Simulation summary

Within DFT-r2SCAN, SrYNi2As2 [P-3m1, no. 164] is found to have a distance between the nearest nickel and arsenic atoms of 2.34 Å, a distance between the nearest yttrium and nickel atoms of 3.00 Å and a distance between the nearest strontium and arsenic atoms of 3.23 Å.
PbEuI4 [P2/m, no. 10] was studied in r2SCAN+rVV10, where its ΔE_hull equals 4 meV atom⁻¹, its E_coh equals 3.18 eV/atom, its volumetric mass density equals 5.58 g/cm^3 and its heat of formation with spin-orbit effects included equals -1.235 eV/atom.
Ba2Pt5Si [I4mm, no. 107] was studied in DFT-r2SCAN, where its average Bader charge of Ba equals 1.33 e, its average Bader charge of Pt equals -0.84 e and its average Bader charge of Si equals 1.56 e.
Within DFT-r2SCAN, Ba3Sr3Ag4 [Amm2, no. 38] is found to have a L* of 79, an a* value of 5, a CIELAB b* (+ yellow, − blue) of 6 and a C* value in CIELAB color space of 8.
Within DFT-r2SCAN, Ca3Ni4Sn2 [C2/m] is found to have an electron occupation of the 3d subshell per nickel atom of 9.0, a Ni 3d-band center vs. E_F (occupied states) of -1.56 eV, an electron occupation of the 5s subshell per tin atom of 1.6, a Sn 5s-band center vs. E_F (occupied states) of -8.00 eV, an electron occupation of the 5p subshell per tin atom of 3.6 and a Sn 5p-band center vs. E_F (occupied states) of -2.95 eV.
GeNbTe [P4/nmm, no. 129] was studied in DFT-HSE06, where its theoretical VBM–CBM gap equals 0.0 eV.
Within r2SCAN+U, BiFeO3 [R-3, no. 148] is found to have an average volume of bismuth atoms by Bader partitioning of 25.8 Å³, an average volume of iron atoms by Bader partitioning of 7.5 Å³ and an average volume of oxygen atoms by Bader partitioning of 14.6 Å³.
Within DFT-HSE06, MgAuAs [P63/mmc, no. 194] is found to have a theoretical VBM–CBM gap of 0.0 eV.
Within DFT-r2SCAN, Sc3RhPtGa3Ge [P-6] is found to have a V_zz at the Ga nucleus of 6.85 ×10²¹ V/m², a η_Q(Ga) of 0.02, a modulus of the gallium nuclear quadrupole coupling e²Qq/h of 28.3 MHz, a position of the highest-frequency peak in the gallium NQR spectrum of 14.2 MHz, a V_zz at the Ge nucleus of -9.29 ×10²¹ V/m² and a η_Q(Ge) of 0.00.
Ag6GeO4(SeO4) [I41/amd, no. 141] was studied in DFT-r2SCAN, where its D(E_F) equals 0.030 per eV per atom.
Mn2CrTe6 [P-31m] was studied in r2SCAN+rVV10, where its distance between the nearest manganese and tellurium atoms equals 2.70 Å and its distance between the nearest chromium and tellurium atoms equals 2.71 Å.
MnTi3Te6 [R-3, no. 148] was studied in DFT-r2SCAN, where its m(Mn) equals 4.25 μ_B and its m(Te) equals 0.06 μ_B.
Within r2SCAN+rVV10, AgSe2Br [P21/c, no. 14] is found to have an electron occupation of the 4d subshell per silver atom of 9.9, a centroid of the occupied Ag 4d PDOS (E_VBM = 0) of -2.81 eV, an electron occupation of the 4p subshell per selenium atom of 4.0, an electron occupation of the 4p subshell per bromine atom of 5.5 and a centroid of the occupied Br 4p PDOS (E_VBM = 0) of -1.94 eV.
Within DFT-r2SCAN, Y4GeAs2Se [P2/m, no. 10] is found to have a plasma energy ħω_p of 1.96 eV, a v_F,rms of 5.55 ×10⁵ m/s, a ρ_0 × λ of 75.1 ×10⁻¹⁶ Ω m², a minimum plasma frequency of 1.73 eV, a plasma frequency along the direction where it is highest of 2.11 eV and a ρλ product along the best axis of 65.7 ×10⁻¹⁶ Ω m².
Within DFT-r2SCAN, Y2Ir4ZnSi3 [P-4m2] is found to have an ε″ (interband, 3 eV) of 11 and an ε″ (interband, 5 eV) of 7.3.
Mg4MnN4 [P-1, no. 2] was studied in r2SCAN shifted to the HSE06 gap, where its n(589 nm) at 31° from the b axis equals 2.22, its refractive index n at 45° from [100] (λ = 589 nm) equals 2.60 and its n(589 nm) at 45° from c equals 2.83.
Within DFT-r2SCAN, CaNpZrO6 [P-31c, no. 163] is found to have a Np spin moment magnitude (with SOC) of 0.93 μ_B and a total spin magnetic moment with spin-orbit coupling of 0.94 μB per formula unit.
BaMg2InSi [I4mm, no. 107] was studied in DFT-r2SCAN, where its plasma energy ħω_p equals 3.66 eV, its v_F,rms equals 6.90 ×10⁵ m/s, its ρ_0 × λ equals 26.5 ×10⁻¹⁶ Ω m², its minimum plasma frequency equals 2.32 eV, its plasma frequency along the direction where it is highest equals 4.17 eV and its ρλ product along the best axis equals 20.9 ×10⁻¹⁶ Ω m².
Within DFT-r2SCAN, Hf3Zr2P2 [C2/m, no. 12] is found to have an elastic constant C46 of 7.4 GPa.
CoVAsO6 [P-31c, no. 163] was studied in DFT-HSE06, where its maximum absolute local magnetic moment on Co (atomic-sphere integration) equals 2.67 μ_B.
Within r2SCAN+U+rVV10, FeC6O4Cl2·3H2O [C2/c, no. 15] is found to have a volume magnetization μ_0M of 0.20 T.
Within DFT-r2SCAN, Fe2Rh3Ir4 [C2/m, no. 12] is found to have a formation energy of -0.1 eV/atom.
LaMgNiFeO6 [Pc, no. 7] was studied in DFT-HSE06, where its theoretical VBM–CBM gap equals 0.4 eV.
FeCoAl2 [P4/mmm, no. 123] was studied in DFT-r2SCAN, where its formation energy equals -0.3 eV/atom.
Within r2SCAN+rVV10, Cs4SnO4 [P21/c, no. 14] is found to have a shear modulus of 9.9 GPa, an E-modulus of 26.7 GPa, a Poisson ratio of 0.35, a volumetric mass density of 5.23 g/cm^3, a B of 27.9 GPa and an A_U of 0.63.
Within r2SCAN + SOC, Ti2FeNi [P4/mmm, no. 123] is found to have a μ₀M_spin of 0.11 T.
V3Al [Pm-3n, no. 223] was studied in DFT-r2SCAN, where its average Bader charge of V equals 0.17 e and its average Bader charge of Al equals -0.50 e.
NbCo4Al5 [P4/mmm, no. 123] was studied in DFT-r2SCAN, where its volume scaling exponent of the magnetic moment equals 3.80 and its B equals 171 GPa.
Within DFT-r2SCAN, YNbCo4B4 [P4/mmm, no. 123] is found to have an electron occupation of the 4d subshell per yttrium atom of 2.1, an Y 4d-band center vs. E_F (occupied states) of -3.02 eV, an electron occupation of the 4d subshell per niobium atom of 4.0, a Nb 4d-band center vs. E_F (occupied states) of -3.35 eV, an electron occupation of the 3d subshell per cobalt atom of 7.8 and a Co 3d-band center vs. E_F (occupied states) of -2.31 eV.
La8Bi3Sb3 [C2, no. 5] was studied in r2SCAN+rVV10, where its electron occupation of the 5d subshell per lanthanum atom equals 2.2, its La 5d-band center vs. E_F (occupied states) equals -2.05 eV, its electron occupation of the 4f subshell per lanthanum atom equals 0.1, its La 4f-band center vs. E_F (occupied states) equals -1.67 eV, its electron occupation of the 6s subshell per bismuth atom equals 1.6 and its Bi 6s-band center vs. E_F (occupied states) equals -10.91 eV.
Within DFT-r2SCAN, KNiPu2S4 [Cmcm, no. 63] is found to have a Pu 5f-band center vs. E_F (occupied states) of -0.89 eV, an electron occupation of the 3p subshell per sulfur atom of 4.6 and a S 3p-band center vs. E_F (occupied states) of -3.63 eV.
Within r2SCAN+rVV10, C14H7N4O12Rb [P-1, no. 2] is found to have a V/N of 11 A^3/atom.